Relaxed structures from a DFT study of Re on In's site in InP (F-43m)

They can include metastable forms and reference structures, such as a clean host or a free molecule. Learned potentials proposed many of the starting structures, and made any amorphous part.

A periodic cell (In127P128Re, charge +2, net moment 2 μB), relaxed in DD-r2SCAN (10.3% exact exchange):
256
Lattice="-11.784 11.784 11.784 11.784 -11.784 11.784 11.784 11.784 -11.784" pbc="T T T"
In 11.739 8.84 -8.84
In 8.84 11.74 -8.84
P 7.362 7.363 -7.363
P 13.256 7.394 -7.394
P 10.316 10.317 -7.353
P 7.394 13.257 -7.394
In 5.886 5.887 -5.887
In 11.779 5.905 -5.905
In 8.827 8.828 -5.879
In 5.904 11.779 -5.905
P 7.358 4.415 -4.415
P 13.257 4.432 -4.432
P 4.415 7.359 -4.415
P 10.312 7.365 -4.418
P 7.365 10.312 -4.418
P 4.431 13.257 -4.432
In 11.784 2.954 -2.954
In 17.663 2.957 -2.957
In 2.953 11.784 -2.954
In 2.956 17.663 -2.957
In 5.895 2.94 -2.94
In 2.939 5.895 -2.94
In 8.835 5.888 -2.944
In 14.727 5.896 -2.949
In 5.887 8.835 -2.944
In 11.782 8.836 -2.936
In 8.835 11.782 -2.936
In 5.895 14.728 -2.949
P 7.374 1.474 -1.474
P 13.252 1.477 -1.477
P 19.136 1.468 -1.468
P 4.389 4.39 -1.473
P 10.313 4.421 -1.475
P 16.201 4.419 -1.472
P 1.474 7.375 -1.474
P 7.352 7.352 -1.473
P 13.259 7.363 -1.471
P 4.42 10.313 -1.475
P 10.306 10.307 -1.468
P 1.476 13.252 -1.477
P 7.362 13.259 -1.471
P 4.418 16.202 -1.472
P 1.467 19.137 -1.468
P 1.33 1.33 -1.33
Re -0.001 0 0
In 5.921 0 0
In 11.783 0 0
In 17.646 0 0
In 2.943 2.944 0.044
In 8.847 2.948 0.002
In 14.72 2.948 -0.002
In -0.001 5.921 0
In 5.879 5.879 0.005
In 11.783 5.892 0
In 2.948 8.848 0.002
In 8.829 8.83 0
In -0.001 11.784 0
In 5.891 11.784 0
In 2.947 14.72 -0.002
In -0.001 17.647 0
P 1.33 -1.33 1.33
P -1.331 1.33 1.33
P 7.374 -1.474 1.474
P 13.252 -1.477 1.477
P 19.136 -1.467 1.467
P 4.431 1.468 1.468
P 10.315 1.477 1.477
P 16.192 1.474 1.474
P 1.467 4.431 1.468
P 7.366 4.419 1.472
P 13.254 4.421 1.475
P -1.475 7.375 1.474
P 4.418 7.366 1.472
P 10.308 7.363 1.471
P 1.476 10.316 1.477
P 7.362 10.309 1.471
P -1.478 13.252 1.477
P 4.42 13.255 1.475
P 1.474 16.193 1.474
P -1.468 19.137 1.467
In 5.895 -2.94 2.94
In 2.943 0.044 2.944
In 8.847 0.002 2.948
In 14.72 -0.002 2.948
In 0.044 2.944 2.944
In 17.672 2.94 2.94
In -2.941 5.895 2.94
In 8.839 5.896 2.949
In 14.732 5.888 2.944
In 0.001 8.848 2.948
In 5.895 8.84 2.949
In 11.785 8.836 2.936
In 8.835 11.786 2.936
In -0.002 14.721 2.948
In 5.887 14.733 2.944
In 2.939 17.673 2.94
In 11.784 -2.954 2.954
In 17.663 -2.956 2.956
In 5.904 2.957 2.957
In 11.783 2.954 2.954
In 2.956 5.905 2.957
In -2.955 11.784 2.954
In 2.953 11.784 2.954
In -2.957 17.664 2.956
P 7.359 -4.415 4.415
P 13.257 -4.432 4.432
P 4.389 -1.473 4.39
P 10.313 -1.475 4.421
P 16.201 -1.472 4.419
P 1.467 1.468 4.432
P 7.366 1.472 4.419
P 13.254 1.475 4.421
P -1.473 4.39 4.39
P 4.421 4.421 4.421
P 10.31 4.432 4.432
P 16.208 4.415 4.415
P -4.416 7.359 4.415
P 1.471 7.366 4.419
P 7.368 7.369 4.425
P 13.255 7.365 4.418
P -1.476 10.313 4.421
P 4.431 10.311 4.432
P 10.309 10.31 4.409
P -4.432 13.257 4.432
P 1.474 13.255 4.421
P 7.365 13.256 4.418
P -1.472 16.202 4.419
P 4.415 16.209 4.415
In 5.886 -5.887 5.887
In 11.779 -5.905 5.905
In 2.939 -2.94 5.895
In 8.835 -2.944 5.888
In 14.727 -2.949 5.896
In -0.001 0 5.921
In 5.879 0.005 5.879
In 11.783 0 5.892
In -2.941 2.94 5.895
In 8.839 2.949 5.896
In 14.732 2.944 5.888
In 2.956 2.957 5.905
In -5.887 5.887 5.887
In 0.004 5.879 5.879
In 5.897 5.897 5.897
In 11.788 5.905 5.905
In -2.945 8.835 5.888
In 2.948 8.84 5.896
In 8.843 8.844 5.889
In -5.905 11.779 5.905
In -0.001 11.784 5.892
In 5.904 11.789 5.905
In -2.949 14.728 5.896
In 2.943 14.733 5.888
P 7.362 -7.363 7.363
P 13.256 -7.394 7.394
P 4.415 -4.415 7.359
P 10.312 -4.418 7.365
P 1.474 -1.474 7.375
P 7.352 -1.473 7.352
P 13.259 -1.471 7.363
P -1.475 1.474 7.375
P 4.418 1.472 7.366
P 10.308 1.471 7.363
P -4.416 4.415 7.359
P 1.471 4.419 7.366
P 7.368 4.425 7.369
P 13.255 4.418 7.365
P -7.364 7.363 7.363
P -1.474 7.352 7.352
P 4.424 7.369 7.369
P 10.311 7.394 7.394
P -4.418 10.312 7.365
P 1.47 10.309 7.363
P 7.394 10.311 7.394
P -7.395 13.257 7.394
P -1.471 13.259 7.363
P 4.417 13.256 7.365
In 11.739 -8.84 8.84
In 8.827 -5.879 8.827
In 5.888 -2.944 8.835
In 11.782 -2.936 8.836
In 2.948 0.002 8.848
In 8.829 0 8.83
In 0.001 2.948 8.848
In 5.895 2.949 8.84
In 11.785 2.936 8.836
In -2.945 5.888 8.835
In 2.948 5.896 8.84
In 8.843 5.889 8.844
In -5.88 8.827 8.827
In -0.001 8.83 8.83
In 5.888 8.844 8.844
In 11.828 8.84 8.84
In -8.841 11.74 8.84
In -2.937 11.782 8.836
In 2.936 11.786 8.836
In 8.84 11.828 8.84
P 10.316 -7.353 10.316
P 7.365 -4.418 10.312
P 4.42 -1.475 10.313
P 10.306 -1.468 10.307
P 1.476 1.477 10.316
P 7.362 1.471 10.309
P -1.476 4.421 10.313
P 4.431 4.432 10.311
P 10.309 4.409 10.31
P -4.418 7.365 10.312
P 1.47 7.363 10.309
P 7.394 7.394 10.311
P -7.353 10.317 10.316
P -1.469 10.307 10.307
P 4.408 10.31 10.31
P 10.453 10.454 10.454
In 8.84 -8.84 11.74
In -8.841 8.84 11.74
In 5.904 -5.905 11.779
In 2.953 -2.954 11.784
In 8.835 -2.937 11.782
In -0.001 0 11.784
In 5.891 0 11.784
In 8.835 2.937 11.786
In -2.955 2.954 11.784
In 2.953 2.954 11.784
In -5.905 5.905 11.779
In -0.001 5.892 11.784
In 5.904 5.905 11.789
In -2.937 8.836 11.782
In 2.936 8.836 11.786
In 8.84 8.84 11.828
P 7.394 -7.394 13.257
P 4.431 -4.432 13.257
P 1.476 -1.477 13.252
P 7.362 -1.471 13.259
P -1.478 1.477 13.252
P 4.42 1.475 13.255
P -4.432 4.432 13.257
P 1.475 4.421 13.255
P 7.365 4.418 13.256
P -7.395 7.394 13.257
P -1.471 7.363 13.259
P 4.417 7.365 13.256
In 5.895 -2.949 14.728
In 2.948 -0.002 14.72
In -0.002 2.948 14.72
In 5.888 2.944 14.733
In -2.949 5.896 14.728
In 2.943 5.888 14.733
P 4.418 -1.472 16.202
P 1.474 1.474 16.193
P -1.472 4.419 16.202
P 4.415 4.415 16.209
In -0.001 0 17.647
In 2.956 -2.957 17.663
In 2.939 2.94 17.673
In -2.957 2.957 17.663
P 1.467 -1.467 19.136
P -1.468 1.468 19.136

A periodic cell (In127P128Re, charge +1, net moment 1 μB), relaxed in DD-r2SCAN (10.3% exact exchange):
256
Lattice="-11.784 11.784 11.784 11.784 -11.784 11.784 11.784 11.784 -11.784" pbc="T T T"
In 11.753 8.856 -8.856
In 8.864 11.762 -8.86
P 7.364 7.362 -7.362
P 13.256 7.397 -7.397
P 10.315 10.314 -7.357
In 5.888 5.888 -5.888
In 11.782 5.909 -5.909
In 8.833 8.831 -5.885
In 5.905 11.781 -5.907
In 8.84 14.721 -5.895
P 7.359 4.415 -4.415
P 13.256 4.432 -4.432
P 4.415 7.358 -4.415
P 10.312 7.365 -4.418
P 7.365 10.311 -4.419
P 4.43 13.256 -4.431
In 11.784 2.954 -2.954
In 17.674 2.951 -2.951
In 2.952 11.785 -2.953
In 5.89 2.94 -2.94
In 2.943 5.889 -2.937
In 8.835 5.889 -2.945
In 14.729 5.895 -2.949
In 5.889 8.835 -2.945
In 11.783 8.837 -2.94
In 8.836 11.782 -2.94
In 5.894 14.729 -2.949
P 7.369 1.472 -1.472
P 13.253 1.477 -1.477
P 19.147 1.471 -1.471
P 4.392 4.389 -1.466
P 10.311 4.42 -1.474
P 16.203 4.418 -1.474
P 1.474 7.371 -1.473
P 7.353 7.353 -1.472
P 13.258 7.363 -1.472
P 4.42 10.312 -1.475
P 10.307 10.307 -1.47
P 1.476 13.254 -1.477
P 7.363 13.259 -1.472
P 4.418 16.203 -1.473
P 1.468 19.141 -1.47
P 1.339 1.331 -1.331
Re -0.001 0 0
In 5.901 0 0
In 11.784 0 0
In 17.666 0 0
In 2.919 2.924 0.022
In 8.842 2.946 0.002
In 14.725 2.946 -0.001
In -0.001 5.909 0
In 5.878 5.877 0.003
In 11.783 5.891 0
In 2.947 8.844 0.002
In 8.83 8.831 -0.001
In -0.001 11.784 0
In 5.891 11.784 0
In 2.947 14.724 -0.002
In -0.001 17.659 0
In 2.919 20.644 -0.021
P 1.339 -1.332 1.331
P 22.228 1.331 1.331
P 7.369 -1.472 1.472
P 13.253 -1.477 1.477
P 19.147 -1.471 1.471
P 4.42 1.471 1.471
P 10.314 1.477 1.477
P 16.198 1.472 1.472
P 1.468 4.427 1.47
P 7.364 4.418 1.474
P 13.256 4.42 1.474
P 19.175 4.389 1.467
P -1.475 7.371 1.473
P 4.418 7.365 1.474
P 10.309 7.363 1.472
P 1.476 10.314 1.477
P 7.363 10.309 1.472
P -1.477 13.254 1.477
P 4.42 13.256 1.475
P 1.474 16.197 1.473
P -1.47 19.141 1.47
In 5.89 -2.94 2.94
In 2.919 0.022 2.924
In 8.842 0.001 2.946
In 14.725 -0.002 2.946
In 0.03 2.928 2.928
In 17.677 2.94 2.94
In 8.838 5.895 2.949
In 14.732 5.889 2.945
In 0 8.844 2.947
In 5.894 8.839 2.949
In 11.784 8.837 2.941
In 8.836 11.786 2.94
In -0.001 14.725 2.947
In 5.889 14.733 2.945
In 2.943 17.679 2.937
In 11.784 -2.954 2.954
In 17.674 -2.951 2.951
In 5.893 2.951 2.951
In 11.783 2.954 2.954
In 2.949 5.898 2.953
In -2.954 11.785 2.953
In 2.953 11.783 2.953
In -2.951 17.669 2.952
P 7.359 -4.415 4.415
P 13.256 -4.432 4.432
P 4.392 -1.467 4.389
P 10.311 -1.474 4.419
P 16.202 -1.474 4.418
P 1.468 1.47 4.427
P 7.364 1.474 4.418
P 13.256 1.474 4.419
P 19.175 1.467 4.389
P -1.473 4.387 4.387
P 4.419 4.421 4.422
P 10.311 4.432 4.432
P 16.208 4.415 4.415
P -4.416 7.358 4.415
P 1.471 7.366 4.42
P 7.368 7.369 4.426
P 13.255 7.365 4.418
P -1.475 10.312 4.421
P 4.43 10.312 4.431
P 10.309 10.311 4.413
P -4.431 13.256 4.431
P 1.474 13.256 4.421
P 7.365 13.257 4.419
P -1.472 16.202 4.419
P 4.415 16.21 4.415
In 5.889 -5.888 5.888
In 11.782 -5.909 5.909
In 2.943 -2.937 5.889
In 8.835 -2.945 5.888
In 14.729 -2.949 5.895
In -0.001 0 5.909
In 5.878 0.003 5.877
In 11.783 0 5.891
In 8.838 2.949 5.895
In 14.732 2.945 5.889
In 2.949 2.952 5.899
In -5.89 5.888 5.888
In 0.001 5.875 5.875
In 5.894 5.896 5.896
In 11.785 5.909 5.909
In -2.946 8.835 5.889
In 2.948 8.839 5.896
In 8.84 8.847 5.895
In 14.733 8.832 5.886
In -5.906 11.781 5.907
In -0.001 11.784 5.893
In 5.905 11.787 5.907
In -2.949 14.729 5.896
In 2.945 14.733 5.889
P 7.364 -7.362 7.363
P 13.256 -7.397 7.397
P 4.415 -4.415 7.358
P 10.312 -4.418 7.365
P 1.474 -1.473 7.371
P 7.353 -1.472 7.353
P 13.258 -1.472 7.363
P -1.475 1.473 7.371
P 4.418 1.473 7.365
P 10.309 1.472 7.363
P -4.416 4.415 7.358
P 1.471 4.419 7.366
P 7.368 4.426 7.369
P 13.255 4.418 7.365
P -1.473 7.352 7.352
P 4.424 7.369 7.369
P 10.311 7.397 7.397
P 16.203 7.363 7.363
P -4.42 10.31 7.366
P 1.472 10.31 7.365
P 7.391 10.317 7.395
P -7.392 13.251 7.395
P -1.473 13.258 7.365
P 4.419 13.258 7.366
In 8.834 -5.886 8.832
In 5.889 -2.945 8.835
In 11.783 -2.941 8.837
In 2.947 0.001 8.844
In 8.83 -0.001 8.831
In 0 2.947 8.843
In 5.894 2.949 8.839
In 11.784 2.94 8.837
In -2.946 5.889 8.835
In 2.948 5.895 8.839
In 8.84 5.895 8.847
In 14.733 5.886 8.832
In -5.891 8.833 8.833
In -0.001 8.83 8.83
In 5.893 8.844 8.844
In -2.942 11.783 8.838
In 2.941 11.786 8.838
In 11.753 -8.856 8.856
In 11.814 8.856 8.856
In 8.864 11.806 8.86
P 10.315 -7.357 10.314
P 7.365 -4.419 10.311
P 4.42 -1.475 10.312
P 10.307 -1.47 10.307
P 1.476 1.476 10.314
P 7.363 1.472 10.309
P -1.475 4.421 10.312
P 4.43 4.431 10.312
P 10.309 4.413 10.311
P -4.42 7.366 10.31
P 1.472 7.364 10.31
P 7.391 7.395 10.317
P -7.364 10.313 10.313
P -1.47 10.307 10.307
P 4.414 10.312 10.312
P 10.444 10.453 10.453
In 8.864 -8.86 11.763
In 5.905 -5.907 11.781
In 2.953 -2.953 11.785
In 8.836 -2.94 11.783
In -0.001 0 11.784
In 5.892 0 11.784
In 8.836 2.94 11.786
In -2.954 2.953 11.785
In 2.953 2.953 11.783
In -5.906 5.907 11.781
In 0 5.893 11.784
In 5.905 5.907 11.787
In -2.942 8.838 11.782
In 2.941 8.838 11.786
In 8.864 8.86 11.806
P 4.43 -4.431 13.256
P 1.476 -1.477 13.254
P 7.363 -1.472 13.259
P -1.477 1.477 13.254
P 4.42 1.475 13.256
P -4.431 4.431 13.256
P 1.474 4.421 13.256
P 7.365 4.419 13.257
P -7.392 7.395 13.251
P -1.473 7.364 13.258
P 4.419 7.366 13.258
In 8.84 -5.895 14.722
In 5.894 -2.949 14.729
In 2.947 -0.002 14.725
In -0.001 2.947 14.725
In 5.889 2.945 14.733
In -2.949 5.895 14.729
In 2.945 5.889 14.733
P 4.418 -1.473 16.203
P 1.474 1.473 16.197
P -1.472 4.419 16.202
P 4.415 4.415 16.21
In -0.001 0 17.659
In 2.943 2.937 17.679
In -2.951 2.952 17.67
P 1.468 -1.47 19.141
P -1.469 1.47 19.141
In 2.919 -0.022 20.644

A periodic cell (In127P128Re), relaxed in DD-r2SCAN (10.3% exact exchange):
256
Lattice="-11.784 11.784 11.784 11.784 -11.784 11.784 11.784 11.784 -11.784" pbc="T T T"
In 11.779 8.877 -8.877
In 8.876 11.779 -8.877
P 7.363 7.363 -7.363
P 13.249 7.393 -7.393
P 10.311 10.312 -7.365
P 7.393 13.249 -7.393
In 5.889 5.89 -5.89
In 11.783 5.909 -5.908
In 8.838 8.838 -5.894
In 5.908 11.783 -5.908
P 7.358 4.415 -4.415
P 13.255 4.43 -4.43
P 4.414 7.359 -4.415
P 10.309 7.365 -4.419
P 7.365 10.31 -4.419
P 4.429 13.255 -4.43
In 11.784 2.952 -2.952
In 2.952 11.785 -2.952
In 5.884 2.941 -2.941
In 17.678 2.946 -2.946
In 2.941 5.885 -2.941
In 8.835 5.89 -2.946
In 14.73 5.894 -2.948
In 5.89 8.835 -2.946
In 11.783 8.838 -2.945
In 8.837 11.784 -2.945
In 5.893 14.73 -2.948
In 2.945 17.678 -2.946
P 7.366 1.472 -1.472
P 13.255 1.476 -1.476
P 19.148 1.472 -1.472
P 4.39 4.391 -1.465
P 10.311 4.42 -1.474
P 16.203 4.419 -1.474
P 1.472 7.366 -1.472
P 7.353 7.354 -1.471
P 13.257 7.364 -1.472
P 4.419 10.311 -1.474
P 10.308 10.308 -1.471
P 1.475 13.255 -1.476
P 7.364 13.258 -1.472
P 4.418 16.203 -1.474
P 1.471 19.149 -1.472
P 1.333 1.334 -1.334
Re -0.001 0 0
In 5.891 0 0
In 11.783 0 0
In 17.676 0 0
In 2.907 2.907 0.005
In 8.838 2.946 0.001
In 14.729 2.946 0
In -0.001 5.891 0
In 5.875 5.875 0.001
In 11.783 5.892 0
In 2.945 8.839 0.001
In 8.831 8.832 -0.001
In -0.001 11.784 0
In 5.891 11.784 0
In 2.945 14.729 0
In -0.001 17.677 0
P 1.333 -1.334 1.334
P -1.335 1.334 1.334
P 7.366 -1.472 1.473
P 13.255 -1.476 1.476
P 19.148 -1.472 1.472
P 4.418 1.472 1.472
P 10.312 1.476 1.476
P 16.201 1.472 1.473
P 1.471 4.419 1.472
P 7.364 4.419 1.475
P 13.256 4.42 1.474
P -1.473 7.366 1.473
P 4.418 7.365 1.475
P 10.309 7.364 1.473
P 1.475 10.313 1.476
P 7.364 10.31 1.473
P -1.476 13.255 1.476
P 4.419 13.257 1.474
P 1.472 16.202 1.473
P -1.473 19.149 1.472
In 5.884 -2.941 2.941
In 17.678 -2.946 2.946
In 2.907 0.005 2.907
In 8.838 0 2.946
In 14.729 0 2.946
In 0.004 2.907 2.907
In 5.889 2.946 2.946
In 17.683 2.941 2.941
In -2.942 5.885 2.941
In 2.945 5.89 2.946
In 8.837 5.894 2.949
In 14.732 5.89 2.947
In 0 8.839 2.946
In 5.893 8.837 2.949
In 11.784 8.838 2.946
In 8.837 11.784 2.946
In -0.001 14.729 2.946
In 5.89 14.733 2.947
In -2.946 17.678 2.946
In 2.941 17.683 2.941
In 11.785 -2.952 2.953
In 11.782 2.952 2.953
In -2.953 11.785 2.953
In 2.952 11.783 2.953
P 7.358 -4.415 4.415
P 13.255 -4.43 4.43
P 4.39 -1.465 4.391
P 10.311 -1.474 4.42
P 16.203 -1.474 4.419
P 1.471 1.472 4.419
P 7.364 1.474 4.419
P 13.256 1.474 4.42
P -1.466 4.391 4.391
P 4.42 4.42 4.421
P 10.312 4.43 4.43
P 16.209 4.415 4.415
P -4.416 7.359 4.415
P 1.474 7.365 4.419
P 7.368 7.369 4.426
P 13.258 7.365 4.42
P -1.475 10.311 4.42
P 4.429 10.313 4.43
P 10.311 10.312 4.418
P -4.431 13.255 4.43
P 1.473 13.257 4.42
P 7.365 13.258 4.42
P -1.475 16.203 4.419
P 4.414 16.209 4.415
In 5.889 -5.89 5.89
In 11.783 -5.909 5.909
In 2.941 -2.941 5.885
In 8.835 -2.946 5.89
In 14.73 -2.949 5.894
In -0.001 0 5.891
In 5.875 0.001 5.876
In 11.783 0 5.892
In -2.942 2.941 5.885
In 2.945 2.946 5.89
In 8.837 2.949 5.894
In 14.732 2.946 5.89
In -5.891 5.89 5.89
In 0 5.875 5.876
In 5.893 5.894 5.894
In 11.784 5.909 5.909
In -2.947 8.835 5.89
In 2.948 8.837 5.894
In 8.842 8.843 5.9
In -5.909 11.783 5.909
In -0.001 11.784 5.892
In 5.908 11.785 5.909
In -2.949 14.731 5.894
In 2.946 14.733 5.89
P 7.363 -7.363 7.364
P 13.249 -7.393 7.394
P 4.414 -4.415 7.359
P 10.309 -4.419 7.366
P 1.472 -1.472 7.366
P 7.353 -1.471 7.354
P 13.257 -1.473 7.365
P -1.473 1.472 7.366
P 4.418 1.474 7.365
P 10.31 1.473 7.365
P -4.416 4.415 7.359
P 1.474 4.419 7.365
P 7.368 4.425 7.369
P 13.258 4.419 7.366
P -7.364 7.363 7.364
P -1.472 7.354 7.354
P 4.425 7.369 7.369
P 10.318 7.393 7.394
P -4.42 10.31 7.366
P 1.472 10.31 7.365
P 7.393 10.319 7.394
P -7.394 13.249 7.394
P -1.473 13.258 7.365
P 4.419 13.258 7.366
In 8.838 -5.894 8.838
In 5.889 -2.946 8.836
In 11.783 -2.945 8.838
In 2.945 0 8.839
In 8.831 -0.001 8.832
In 0 2.946 8.839
In 5.893 2.949 8.838
In 11.784 2.945 8.838
In -2.947 5.89 8.836
In 2.948 5.894 8.838
In 8.842 5.899 8.843
In -5.895 8.838 8.838
In -0.002 8.832 8.832
In 5.899 8.843 8.843
In -2.946 11.784 8.838
In 2.945 11.784 8.838
In 11.779 -8.877 8.877
In 11.788 8.877 8.877
In -8.877 11.779 8.877
In 8.876 11.789 8.877
P 10.311 -7.365 10.312
P 7.365 -4.419 10.31
P 4.419 -1.474 10.312
P 10.308 -1.471 10.308
P 1.475 1.476 10.313
P 7.364 1.473 10.31
P -1.474 4.419 10.312
P 4.429 4.43 10.313
P 10.311 4.418 10.312
P -4.42 7.365 10.31
P 1.472 7.364 10.31
P 7.393 7.393 10.319
P -7.366 10.312 10.312
P -1.472 10.308 10.308
P 4.417 10.312 10.312
P 10.449 10.45 10.45
In 8.876 -8.877 11.779
In 5.908 -5.909 11.784
In 2.952 -2.952 11.785
In 8.837 -2.945 11.784
In -0.001 0 11.784
In 5.891 0 11.784
In 8.837 2.945 11.785
In -2.953 2.952 11.785
In 2.952 2.952 11.783
In -5.909 5.909 11.784
In -0.001 5.892 11.784
In 5.908 5.909 11.785
In -2.946 8.838 11.784
In 2.945 8.838 11.785
In -8.877 8.877 11.779
In 8.876 8.877 11.789
P 7.393 -7.393 13.25
P -7.394 7.393 13.25
P 4.429 -4.43 13.256
P 1.475 -1.476 13.256
P 7.364 -1.473 13.258
P -1.476 1.476 13.256
P 4.419 1.474 13.257
P -4.431 4.43 13.256
P 1.473 4.42 13.257
P 7.365 4.419 13.259
P -1.473 7.364 13.258
P 4.419 7.365 13.259
In 5.893 -2.949 14.731
In 2.945 0 14.73
In -0.001 2.946 14.73
In 5.889 2.947 14.733
In -2.949 5.894 14.731
In 2.946 5.89 14.733
P 4.418 -1.474 16.204
P 1.472 1.472 16.202
P -1.475 4.419 16.204
P 4.414 4.415 16.21
In 2.945 -2.946 17.679
In -0.001 0 17.677
In -2.946 2.946 17.679
In 2.941 2.941 17.684
P 1.471 -1.472 19.149
P -1.473 1.472 19.149
